DFT results

We ran rev-vdW-DF2//r2SCAN+rVV10 on the reaction O-H* + Ir(EtCp)(cod) → O-Ir(cod)* + EtCpH (first ligand exchange; cod = 1,5-cyclooctadiene) on α-cristobalite SiO₂(101) with 4.9 Q3 silanols (single Si-OH) per nm² (1.63 nm² cell) (remark: r2SCAN+rVV10 missed its lab check on barriers; the saddle may be that of another motion) and found that its activation barrier (from the adsorbed state) is 1.38 eV, its transition-state energy (relative to the separated reactants) is 0.58 eV, its reverse barrier (from the adsorbed products) is 0.55 eV and its overall barrier (largest rise from any state to a later one, desorption included) is 2.28 eV.
We ran HSE06-D3(BJ)//r2SCAN+rVV10 with a ωB97M-V cluster correction on the reaction AsH2* + H* → AsH* + H2(g) (elimination from an adsorbed fragment; the group's H leaves with the other site's H, and its As atom bonds to that site) at the two atoms of one dimer (Si-AsH2 and Si-H) on otherwise H-covered Si(001)-2×1 (2.36 nm² cell) (remark: not checked against measurements; a structure isn't fully relaxed) and found that its activation barrier is 2.53 eV and its reverse barrier (from the adsorbed products) is 1.53 eV.